Calculated properties

When FHgO₂Se (P2₁/c) is calculated with hybrid DFT (HSE06), the calculated band gap Eg is 3.8 eV.
When BaP₂Sn₂ (R3̄m) is calculated with hybrid DFT (HSE06), the calculated band gap Eg is 0.2 eV.
We ran DFT (r2SCAN) on Fe2N (P63/mmc) and found that its calculated band gap Eg is 0.0 eV.
We ran DFT (r2SCAN) on NbBeZnB2 (I-4m2) and found that its calculated band gap Eg is 0.0 eV.